DFT results

HSE06@PBE predicts that rhombohedral ordered ZnSe0.5Te0.5(11-20) (R3m, No. 160) (8.4 Å thin film) has a CBM depth below vacuum of 3.5 eV.